Calculated properties

We ran HISS on O-vacancy defect near the interface of an amorphous ZrO2 film on amorphous Al2O3 (0.6 angstroms inside the ZrO2 (amorphous) from interface 1) (remark: one site in one model; a lower structure may be missing; the same calculation in HSE06 missed its lab check) and found that its (+2/+1) charge transition level above the VBM of amorphous ZrO2 is 4.58 eV.